| compound | symmetry | system | functional | remark | ΔEf [eV per atom] |
|---|---|---|---|---|---|
| Cu2Ni3Ge2 | R-3m | - | LDA | - | -0.2 |
| ScTiO | P4/nmm | - | r²SCAN | - | -2.1 |
| cobalt pyrophosphate | C2/m, No. 12 | - | HSE | doubtful: it includes the strain energy of another functional's geometry | -2.2 |
| Ag3Al | R-3m, No. 166 | - | r²SCAN | - | 0.0 |
| Rb2NiBr5 | I4mm | - | HSE | - | -1.3 |
| LiRhSe2 | P-3m1, No. 164 | - | PET-MAD-S 1.6 (machine-learned potential) | - | -0.9 |
| lithium hexafluorozirconate | P-31m, No. 162 | - | r²SCAN | - | -3.7 |
| BaMg2O3 | Immm, No. 71 | - | r²SCAN+D3(BJ) | doubtful: it includes the strain energy of another functional's geometry | -3.0 |
| NbTe2 | P-6m2 | sheet, 1 layer | r²SCAN | doubtful: it includes the strain energy of another functional's geometry | -0.5 |
| Ti12AlCd3P2 | P-6 | - | PET-OMat-S (machine-learned potential) | - | -0.4 |
| HfPdNiAl | P63mc, No. 186 | - | r²SCAN+rVV10 | - | -0.7 |
| Mg2PdAu6 | C2/m, No. 12 | - | r²SCAN+SOC | doubtful: it includes the strain energy of another functional's geometry | -0.4 |
| NbTi2Mo2S10 | Cm, No. 8 | 2D sheet, 1-layer slab | rVV10 | - | -1.0 |
| Fe5Ir | Cmmm | - | GGA-PBEsol | - | 0.0 |
| Y2Sc3GaN6 | C2/m, No. 12 | - | MACE-MPA-0 (machine-learned potential) | - | -1.5 |
| HfPt4S4Se6 | Cm, No. 8 | 2D sheet, 1-layer slab | optB88-vdW | doubtful: it includes the strain energy of another functional's geometry | -0.5 |